Calculated properties

Task: estimate the r²SCAN result for Tl-doped Σ7 (321)[-111] symmetric tilt grain boundary in fcc Au (Γ = 1/0.95 atoms/nm²) (remark: this method missed its lab check).
Answer: E_seg at the most favorable segregation site, relative to a substitutional site in bulk Au (negative if bound) -0.49 eV